N2 as a molecular interstitial in an amorphous oxide with cation composition Ga:Zn = 1:5, void-adjacent site where it sits as molecular N2 in charge state 0, one N bonded to Zn at 2.43 Å and the other to no metal, EF at the CBM, relative to N2 gas / HSE06 (relaxed in HSE06) (remark: a learned potential made the glass; not checked against measurements; without dispersion; one site in one model) / formation energy at charge 0 1.46 eV
cubic NaLuPd6O8 (#200), r2SCAN-relaxed structure / r2SCAN + Boltzmann transport with a constant mean free path (remark: this method missed its lab check; it has a gap, or nearly one, in some functional, so may be no metal; the bands' parts of the mean Hall coefficient nearly cancel, so unequal scattering could change even its sign) / ordinary RH at 295 K (low-field limit, negative if electron-like) 10.6 ×10⁻¹⁰ m³/C
amorphous indium-zinc oxide (1:5 In:Zn), O atom (neighbours Zn at 1.93 Å (which has 4 O), Zn at 2.00 Å (4 O), In at 2.10 Å (5 O), Zn at 2.16 Å (5 O); 2.53 Å from the defect) at an O vacancy (charge +2; the missing O was bonded to 3 In and 2 Zn; nearest metals In at 2.5 Å, In at 2.5 Å, Zn at 2.5 Å, In at 2.6 Å and Zn at 2.7 Å) / LAK ΔSCF on r2SCAN geometries (remark: not checked against measurements; a learned potential made the glass; without the cell's charged background, about 0.2 eV higher per unit of positive charge) / O 1s binding energy relative to the average for oxygen in the defect-free film 0.26 eV
monoclinic hafnium(IV) oxide (#14), point defect Ir_i, charge -1, atom: Hf with 7 O at 2.05 to 2.37 Å and 1 Ir at 2.63 Å, 2.6 Å from the defect / DFT-r2SCAN / Hf Bader charge q (ground state) 2.53 e / shift in the QTAIM atomic charge of Hf from its value in the defect-free crystal -0.12 e
the reaction Al(C2H5)3Cl* + Ti(N(CH3)2)2Cl* → Ti(N(CH3)2)2(C2H5)Cl* + Al(C2H5)2Cl* on Al-terminated γ-TiAl(110) / harmonic transition-state theory on RPBE//rev-vdW-DF2 (remark: DFT didn't follow the whole path) / log10 of the forward rate coefficient in s⁻¹ per surface site at 200 °C, for unit coverages of the reactants -3.9 / log10 of the forward rate coefficient in s⁻¹ per surface site at 300 °C, for unit coverages of the reactants -1.0 / log10 of the forward rate coefficient in s⁻¹ per surface site at 400 °C, for unit coverages of the reactants 1.0 / log10 kb (s⁻¹ per site, unit coverages) at 300 °C 4.6
Sc-doped layered hexagonal AlN (8.33% of cation sites, layers held flat), in-plane cell vectors of the wurtzite phase's (0001) plane scaled by -3% biaxial strain, one special quasi-random Al44Sc4N48 cell / r2SCAN+rVV10 / average AIM (Bader) charge of Al 2.52 e / average AIM (Bader) charge of Sc 1.83 e / average AIM (Bader) charge of N -2.47 e
single Au adatom on clean GaAs(110), unreacted with the surface / DFT-PBEsol (remark: the same calculation in r2SCAN+rVV10 missed its lab check) / adatom adsorption energy vs. free atom, sign chosen so that positive means bound 2.51 eV
organosilicate glass (SiCOH) with CH2 as a quarter of its bridges (modelled as Si32C16O48H32), reaction Si-O + H2O → Si-OH + H-O of one molecule with one Si-O bond, at one 1.63 Å bond picked for a low transition state, with the attacked Si bonded to 3 O and 1 C, and the leaving O to 2 Si at an angle of 138° to the bond / rev-vdW-DF2 on r2SCAN+rVV10 geometries (remark: not checked against measurements; the glass is a bond-switching model) / ΔE(free molecule + empty glass → pre-reaction complex) -0.50 eV